rev-vdW-DF2 predicts that the reaction CCHC* → CHC* + C* on Rh(111) has a C-C distance in the transition state (breaking bond) of 2.15 Å, a magnitude of the transition state's imaginary frequency (rigid slab) of 332 cm-1, a net Bader charge on the adsorbate in the transition state of -0.67 e and a zero-point correction to the forward barrier of -0.09 eV.

HSE06 on r2SCAN geometries gives an O atom (bonded to 2 In and 1 Ga at 1.83 to 2.07 Å) in amorphous InGaZnO4 (pristine structure from quench run 3) (remark: such values missed their lab check; a learned potential made the glass) a quadrupole coupling C_Q of ¹⁷O of 5.44 MHz.

r²SCAN predicts that wurtzite AlN co-doped with Zn (8.33% of cation sites) and Hf (8.33% of cation sites) ((0001) film, 0% biaxial strain, one Al40Zn4Hf4N48 SQS, single-domain) (remark: not checked against measurements) has an elastic constant C11 of 361 GPa, an elastic constant C12 of 141 GPa, an elastic constant C13 of 114 GPa, an elastic constant C33 of 323 GPa and an elastic constant C44 of 108 GPa.

r2SCAN on r2SCAN+rVV10 geometries gives an N atom (in C2H7N, which has no bond to the surface; bonded to H and 2 C) of reacted Sn(NMe2)4 (split into C6H20N3Sn (with H2 from the slab, with no bond to the surface) and C2H7N (with H from the slab, with no bond to the surface)) on TiN(111) with a mixed O/OH termination (O:OH = 2:1) filling all sites of the next N layer (adsorption density 1.08 nm⁻²) (remark: an idealized termination; other products may be lower; the hole is probably overscreened in this small cell) a Bader charge of N (with the core hole, counting its charge) of -1.21 e and an adsorbate's gain of Bader electrons with the core hole (which overstates the charge transfer) of 0.22.

r²SCAN gives an oxygen divacancy (VO–VO) in ZnO (μ_tot(q = +2) = 0 μB, μ_tot(q = +1) = 1 μB) (remark: one charge is never the lowest (negative U); from an extrapolated curve; such values missed their lab check) a relaxation energy (charge +1, from the geometry of charge +2) of 0.84 eV and a Huang Rhys factor (charge +1, from the geometry of charge +2) of 52.

harmonic transition-state theory on optB88-vdW//rev-vdW-DF2 predicts that the reaction Mo(HN(CH3)2)(N(CH3)2)(NH)* → Mo(N(CH3)2)(NH)* + HN(CH3)2* on Mo/N-terminated β-Mo2N(001) (remark: the same calculation in rev-vdW-DF2 missed its lab check on barriers; the barrier may be too low, as DFT didn't follow the whole path) has a log10 of the forward rate constant in s⁻¹ (200 °C) of 6.2, a log10 of the forward rate constant in s⁻¹ (300 °C) of 7.7, a log10 of the forward rate constant in s⁻¹ (400 °C) of 8.7 and a log10 of the backward rate constant in s⁻¹ (300 °C, per site at unit coverages) of 4.5.

r2SCAN with semicore states gives an In atom (bonded to 6 O at 2.01 to 2.56 Å) in amorphous In-Ga-Zn oxide (In:Ga:Zn = 10:1:1) (defect-free, quenched sample 4) (remark: such values missed their lab check, which had only other elements; a learned potential made the glass) a quadrupole coupling C_Q of ¹¹⁵In of 344 MHz.

LAK ΔSCF on r2SCAN geometries predicts that an O atom (neighbours Ga at 1.95 Å (which has 5 O), In at 2.10 Å (6 O), In at 2.11 Å (6 O); 3.62 Å from the defect) at an O vacancy (charge 0; the missing O was bonded to 2 In and 1 Ga; nearest metals Ga at 1.6 Å, In at 1.9 Å, In at 2.4 Å, Ga at 3.0 Å and Ga at 3.4 Å) in amorphous In-Ga mixed oxide with a molar In-to-Ga ratio of 1:2 (remark: not checked against measurements; a learned potential made the glass) has a core-level O 1s binding-energy shift (relative to its element's mean in the defect-free film) of -1.08 eV.

PBE0-D3(BJ) on r2SCAN+rVV10 geometries predicts that the reaction Si-CH3 + HCl → Si-Cl + CH4 of one molecule with one Si-CH3 bond in a-SiCN:H with 39 at.% H (modeled as Si36N22C28H54) (at one 1.87 Å bond picked for a low transition state and for a low product, with the attacked Si bonded to 2 N and 2 C, and the leaving C to 3 H and 1 Si at angles of 110°, 111° and 113° to the bond) (remark: the glass is a bond-switching model; the highest of 2 saddles) has a calculated gap of the cell at Γ (at the transition state) of 5.66 eV.

B2GP-PLYP-D3(BJ)//ωB97X-D3(BJ) gives the gas-phase dissociative electron attachment e⁻ + SnCp(OH) → SnCp + OH⁻ (remark: not checked against measurements) a thermochemical threshold energy at 0 K of 2.28 eV.

RPA@PBEsol//r2SCAN+rVV10 gives ZrCl4 on fluorinated monoclinic HfO2(-111) with 18.3 F/nm² (adsorbed without dissociation, 0.76/nm²) (remark: not checked against measurements; partly dissociated, with a bond stretched by over 18%; the surface is metastable, as it has a lower form) an adsorption energy (negative if bound) of -0.78 eV.

PBE0-D3(BJ) gives gaseous VCl3(hmds) (hmds: bis(trimethylsilyl)amido) a shortest V-Cl distance (centre to ligand) of 2.158 Å, a longest V-Cl distance (centre to ligand) of 2.172 Å, a V-N distance (centre to ligand) of 1.784 Å, an intrinsic atomic orbital charge on the central V of 1.21 e and a Bader charge on the central V of 1.90 e.